Calculated properties

Formula  Symmetry  Case  Functional  Remark  Result
gaseous CoF(CO)3⁺  -  quartet, cation of: tricarbonylfluorocobalt  PBE0-D3(BJ)//ωB97X-D3(BJ)  a ground state's spin is unsure  electronic energy of the doublet relative to the quartet 0.24 eV
interstitial F in amorphous In2O3  -  at a site where it rests at charge -1 as a fluoride ion, with F bonded to In at 2.17 Å, In at 2.26 Å, In at 2.55 Å, Fermi level at the conduction band minimum, against ½F2  HSE06  a learned potential made the glass; not checked against measurements; one site in one model  formation energy of the defect in the -1 charge state -2.76 eV
clean (110) surface of molybdenum  -  bis(tert-butylimido)bis(dimethylamido)molybdenum adsorbed on a full inhibitor layer of ethanol (bound by EtOH → C2H5O* + ½ H2; 5.9 per nm²), 1.54 nm² cell  transition-state theory on optB88-vdW//r²SCAN+rVV10  not checked against measurements; with estimated vibrations  log10 of the rate coefficient for molecular desorption in s⁻¹ at 150 °C 9.3; log10 of the rate coefficient for molecular desorption in s⁻¹ at 250 °C 11.3; log10 of the rate coefficient for molecular desorption in s⁻¹ at 350 °C 12.6
Ti(NH3)F2(a) → TiF2(a) + NH3(a), TiN(100), N/Ti termination  -  -  rev-vdW-DF2  this method missed its lab check  forward activation barrier from the adsorbed reactant 0.55 eV
hydrogenated amorphous silicon carbonitride (a-SiCN:H, 39 at.% H, Si36N22C28H54 cell)  -  reaction Si-CH3 + HCl → Si-Cl + CH4 of one molecule with one Si-CH3 bond, at one 1.87 Å bond picked for a low transition state, with the attacked Si bonded to 1 N and 3 C, and the leaving C to 3 H and 1 Si at angles of 111°, 111° and 112° to the bond  transition-state theory on r²SCAN+rVV10  not checked against measurements; the glass is a bond-switching model; the highest of 2 saddles; a higher saddle may lie on the way; no tunnelling or back reaction  log₁₀(k0/s⁻¹) at 900 °C, with the zero-point term absorbed into the prefactor k0 12.0
reaction Ir(EtCp)(chd)* → Ir(EtCp)* + chd* on Ir(211)  -  chd: 1,3-cyclohexadiene  r²SCAN+rVV10//rev-vdW-DF2  the same calculation in rev-vdW-DF2 missed its lab check; no saddle was found on the path  proposed-path barrier height above the adsorbed initial state 0.81 eV; energy of the highest point on the proposed path relative to the gas-phase reactant -4.88 eV
B1 titanium monocarbide  -  Ir substituting for Ti  PBEsol  not checked against measurements  ΔEf at a hydrostatic volume change ΔV/V0 = -1.5% -9 meV; ΔEf at a hydrostatic volume change ΔV/V0 = +1.5% 12 meV; change in defect formation energy at -2% biaxial strain in the (001) plane -24 meV; change in defect formation energy at +2% biaxial strain in the (001) plane 26 meV; change in defect formation energy at -1% strain under uniaxial stress along [100] -5 meV; change in defect formation energy at +1% strain under uniaxial stress along [100] 4 meV
α-titanium  -  substitutional Ge  PBEsol  this method missed its lab check  minimum principal component of the elastic dipole tensor (positive = expansive) -3.5 eV; intermediate eigenvalue of the elastic dipole tensor (positive for lattice expansion) -3.5 eV; largest principal value of the elastic dipole tensor (positive for lattice expansion) -2.9 eV
Ru  P63/mmc  solute Sn on the (0001) surface, unreconstructed, with the B step (close-packed, with a triangular microfacet), on the vicinal (01-19) surface with terraces 10.5 Å wide on average, between A and B steps in turn, one Sn per 8.1 Å of step  r²SCAN+rVV10 on rescaled PBEsol geometries  not checked against measurements  terrace-to-step segregation energy (lowest-energy site on each, positive for enrichment at steps) 0.34 eV; shift in step-edge energy per unit length for terrace-to-step transfer of tin -42 meV/Å; base-10 logarithm of the occupation of the most favourable step site relative to the most favourable terrace site (dilute Boltzmann approximation, 25 °C) 5.8; base-10 logarithm of the occupation of the most favourable step site relative to the most favourable terrace site (dilute Boltzmann approximation, 200 °C) 3.7; base-10 logarithm of the occupation of the most favourable step site relative to the most favourable terrace site (dilute Boltzmann approximation, 400 °C) 2.6
TiSb2 (titanium diantimonide)  No. 140  r2SCAN structure  HSE06 + Boltzmann transport with a constant relaxation time  the same calculation in r2SCAN missed its lab check on Hall coefficients for a constant mean free path  ordinary Hall coefficient R0 at 295 K in a weak field parallel to a (negative for electron-like carriers) -69.8 ×10⁻¹⁰ m³/C; low-field ordinary Hall coefficient RH at 295 K for B ∥ c 37.7 ×10⁻¹⁰ m³/C; direction-averaged initial slope dρ_H/dB of the ordinary Hall resistivity at 295 K (negative if electron-like) -34.0 ×10⁻¹⁰ m³/C
the aqueous cleavage of the Si-N bond of Si(NH2)3-N(SiH3)2 (a cluster model of silicon nitride) by NH3  -  3 further explicit waters, etchant at 1 mol/L, associative path  PBE0-D3(BJ)/SMD//B3LYP-D4  this method missed its lab check; ωB97M-V's Si-N barriers are far below those from measured etch rates  maximum Gibbs energy rise from the reactants or any minimum to a later transition state at 25 °C 113.6 kJ mol⁻¹; log₁₀(k_TST/s⁻¹) per bond (25 °C, [etchant] = 1 M) -7.1
the aqueous cleavage of the Sn-O bond of Sn(OH)2F-OSn(OH)3 (a cluster model of SnO2) by HF  -  3 further explicit waters, etchant at 1 mol/L, a path on which the metal first binds the new group  r²SCAN-D4/SMD//B3LYP-D4  this method missed its lab check; no saddle was found, so a constrained structure stands in for it; includes the metal's uptake of water; the metal may hold too few waters; forms with a further bridge, which can be much lower, were left out  free energy of the second transition state (Sn–O bond breaking) relative to the isolated reactants at 25 °C -66.5 kJ mol⁻¹